{"formula": "a-InGaZnO4 containing one V_O (cooling rate = 270 K/ps)", "case": "168-atom sample no. 1", "xc": "DFT (r2SCAN)", "remark": "a learned potential made the glass; not checked against measurements; corrected for the glass's own relaxation", "long-range migration barrier from the deepest site (charge +2) [eV]": 1.52}